formula	space group	theory	result
YbPuRu₂	R3̄m, #166	r²SCAN	electrons per atom (filled shells, Yb 5d) 1.7; band centre from the Fermi level (filled shells, Yb 5d) -2.35 eV; electrons per atom (filled shells, Yb 4f) 13.5; band centre from the Fermi level (filled shells, Yb 4f) -0.82 eV; electrons per atom (filled shells, Pu 6d) 2.6; band centre from the Fermi level (filled shells, Pu 6d) -2.80 eV
HfTeS	P3m1, #156	r2SCAN+rVV10	electrons per atom (filled shells, Hf 5d) 2.7; electrons per atom (filled shells, Te 5s) 1.8; band centre from the Fermi level (filled shells, Te 5s) -11.35 eV; electrons per atom (filled shells, Te 5p) 4.3; band centre from the Fermi level (filled shells, Te 5p) -2.82 eV; electrons per atom (filled shells, S 3p) 4.6